rev-vdW-DF2 gives a nanosheet of Sn2Se3 (P-3m1, No. 164) (1-layer-thick film) (remark: doubtful: it includes the strain energy of another functional's geometry) a formation energy from the elements of -0.33 eV atom⁻¹.

r2SCAN meta-GGA gives ordered LaCuGe0.5Sn0.5 (P-6m2, No. 187) a formation energy from the elements of -0.69 eV atom⁻¹.

N12 predicts that Ge3Si2C (Cm, No. 8) (remark: doubtful: it includes the strain energy of another functional's geometry) has a formation energy from the elements of 0.28 eV atom⁻¹.

r2SCAN meta-GGA gives La5Zn4Al (P4/mmm, No. 123) a formation energy from the elements of -0.33 eV atom⁻¹.

SG4 predicts that Sr3Y2Pt4 (C2/m) (remark: doubtful: it includes the strain energy of another functional's geometry) has a formation energy from the elements of -0.67 eV atom⁻¹.

r2SCAN meta-GGA gives CuAl2-type Ta2Ni (I4/mcm, No. 140) a formation energy from the elements of -0.25 eV atom⁻¹.

DFT-LDA predicts that MgPb3S4 (R-3m, No. 166) (remark: doubtful: it includes the strain energy of another functional's geometry) has a formation energy from the elements of -0.78 eV atom⁻¹.

r2SCAN meta-GGA predicts that CuAl2-type In2Cu has a formation energy from the elements of -0.02 eV atom⁻¹.